DFT results

crystal  system  theory  remark  result
a free-standing (110) film of 4 cation layers cut from non-polar orthorhombic (Pbcn) HfO2  indexed on a 4.9 × 5.7 × 5.2 Å cell, with 2 H2O taken up on each face per 39 Å² cell  PBEsol on r2SCAN+rVV10 geometries  the same calculation in r2SCAN+rVV10 missed its lab check  surface energy (mean of both faces, relative to the crystal and free H2O at 0 K) -0.07 J/m^2; total-energy change on adsorption per H2O added to the pristine slab (negative if stabilizing) -1.879 eV
isolated slab with 5 metal-atom layers built from bulk P21/c Hf0.5Zr0.5O2 in the (110) orientation  Hf and Zr in alternate planes, bare  HSE06 on r2SCAN+rVV10 geometries  not checked against measurements  surface energy (mean of both faces) 1.65 J/m^2; E − E(bulk monoclinic P21/c) 784.9 meV per cation; energy of the parent bulk crystal relative to the bulk monoclinic (P21/c) phase 0.1 meV per cation; absolute electrostatic potential energy difference between the vacuum regions on either side of the slab 0.09 eV
unsupported 6-cation-layer ZrO2 (001) slab cleaved from the tetragonal P42/nmc phase  indexed on a 3.6 × 3.6 × 5.2 Å cell, with 4 H2O taken up on each face per 26 Å² cell  PBEsol on r2SCAN+rVV10 geometries  the same calculation in r2SCAN+rVV10 missed its lab check; it may have no barrier to the lower form; only metastable  surface energy (mean of both faces, relative to the crystal and free H2O at 0 K) -1.00 J/m^2; total-energy change on adsorption per H2O added to the pristine slab (negative if stabilizing) -0.948 eV